DFT results

## monoclinic In3Al3S2Te4 (Cm), same cell size and shape as In3Ga3S2Te4
HSE06+D3(BJ) results
calculated band gap E_g: 1.86 eV

## monoclinic Co2PtCu8 (C2/m)
PBEsol+SOC results
calculated band gap E_g: 0.00 eV

## monoclinic S (C2/m), under 6 GPa pressure
HSE06+D3(BJ) results
calculated band gap E_g: 0.00 eV
experimental value: S (Fddd) at ambient pressure: band gap = 2.5 eV

## SnPtO4 (Cmmm)
r2SCAN+D3(BJ) results
calculated band gap E_g: 0.21 eV